DFT results

Zr3Cu2AuGa3Sn3 (space group P-1)
functional: LDA (VWN)
remark: doubtful: it includes the strain energy of another functional's geometry
mixing enthalpy with respect to Pmmm ZrAuGaSn and Pmmm ZrCuGaSn: 5.946 meV atom⁻¹